Simulation summary

LuWO4Cl (P-1) by r2SCAN => rms displacement along one axis at 0 K (Lu) 0.032 Å, rms displacement along one axis at 0 K (W) 0.030 Å, rms displacement along one axis at 0 K (O) 0.063 Å, rms displacement along one axis at 0 K (Cl) 0.059 Å
TiSn3O8 (Immm, #71) by r2SCAN => highest polar longitudinal frequency 774 cm-1
ZnInGeAs3 (Cm, #8), electrons in the conduction band by HSE06+SOC => highest power factor over relaxation time (300 K) 5.1 ×10¹⁰ W/(m K² s), highest power factor over relaxation time (600 K) 19 ×10¹⁰ W/(m K² s), highest power factor over relaxation time (900 K) 36 ×10¹⁰ W/(m K² s)
Ca4Al2Si2O11 (C2, #5) by r2SCAN => rms displacement at 298 K (Si, a) 0.062 Å, rms displacement at 298 K (Si, b) 0.060 Å, rms displacement at 298 K (Si, c) 0.055 Å, rms displacement at 298 K (O, a) 0.089 Å, rms displacement at 298 K (O, b) 0.086 Å, rms displacement at 298 K (O, c) 0.082 Å